First-principles data

InGaZnO$_{4}$ quenched into the amorphous state at 270 K ps⁻¹, O atom (of a hydroxyl; neighbours Zn at 2.09 Å (which has 4 O), In at 2.18 Å (5 O), In at 2.23 Å (5 O); H at 1.027 Å; 1.03 Å from the defect) at interstitial H (charge +1; as a hydroxyl; nearest metals In at 2.4 Å, In at 2.6 Å, Zn at 2.8 Å, Zn at 2.8 Å and Ga at 2.8 Å), broadening width 1 eV, energies corrected to reproduce the experimental peak in ZnO
functional: r²SCAN with a full core hole
remark: such values missed their lab check; a learned potential made the glass
rising-edge energy at 0.25 Mb in the O K-edge absorption spectrum: 532.90 eV
spectral centroid E$_{c}$ of the oxygen K-edge absorption in the range 528 to 548 eV: 539.54 eV
energy position of peak 1 of 3 in the O K-edge X-ray absorption near-edge structure: 533.9 eV
energy of the 2nd of 3 peaks in the O K-edge XANES: 540.5 eV
energy of the 3rd of 3 peaks in the O K-edge XAS spectrum: 546.1 eV